Simulation summary

## the gas-phase reaction AlMe2(NH2) → AlMe2 + NH2
a collision-limit estimate on r2SCAN-D4//PBE0-D3(BJ) results
remark: not checked against measurements
upper-limit estimate of log10(k_∞ / s⁻¹) at T = 200 °C: -29.5
upper-limit estimate of log10(k_∞ / s⁻¹) at T = 300 °C: -21.2
upper-limit estimate of log10(k_∞ / s⁻¹) at T = 400 °C: -15.3

## reaction PdO(OH)(g) + e⁻ → PdO(g) + OH⁺(g) + 2e⁻
ωB97M-V//ωB97X-D3(BJ) results
remark: not checked against measurements
thermochemical onset at 0 K: 15.50 eV

## aluminum nitride (AlN), N–Ge defect pair (Nᵢ–Ge(Al)), charge -2, atom: N with 1 Ge at 1.76 Å and 4 Al at 2.03 to 2.09 Å, part of the defect
HSE06 ΔSCF on r2SCAN geometries results
remark: such values missed their lab check
N 1s core-electron binding energy shift (ΔCEBE) relative to the pristine lattice: -2.41 eV

## TiSi₂ growth on the Si-terminated (111) surface of C54-phase TiSi₂ by thermal ALD (TiCl₄ first, SiH₃CH₃ second), doses: 10 Pa for 2 s then 100 Pa for 10 s, with 5 s purges
a mean-field microkinetic model on RPBE//rev-vdW-DF2 (worse than guessing on published processes) results
remark: this model missed its lab check; saturation is unsure, as dense layers rebuild the surface; no growth of TiSi2, with solid C favoured; that may be false, as this functional puts deposition too far uphill
net Si growth per cycle at 200 °C: 0.00 atoms/nm²
net Ti growth per cycle at 200 °C: 0.00 atoms/nm²
net Si growth per cycle at 300 °C: 0.00 atoms/nm²
net Ti growth per cycle at 300 °C: 0.00 atoms/nm²
net Si growth per cycle at 400 °C: 0.00 atoms/nm²
net Ti growth per cycle at 400 °C: 0.00 atoms/nm²